Simulation summary

At the HSE12s level, CaGeS2O8 (R-3m) shows a computed band-gap energy of 5.17 eV.